According to HSE06 on r2SCAN geometries, an O atom (bonded to 2 Ga and 1 Zn; 2.76 Å from the defect) at interstitial H (charge -1; as a hydroxyl; nearest metals Ga at 2.3 Å, Ga at 2.4 Å, Ga at 3.0 Å, Ga at 3.0 Å and Ga at 3.1 Å) in low-density non-crystalline InGaZnO4 (mass density 5.53 g/cm³) (remark: such values missed their lab check; a learned potential made the glass; metals trap two of the electrons, and in HSE06 such forms are almost never as stable as charge +1; includes a lasting rearrangement of the glass) has a ¹⁷O quadrupolar coupling constant C_Q of 5.64 MHz.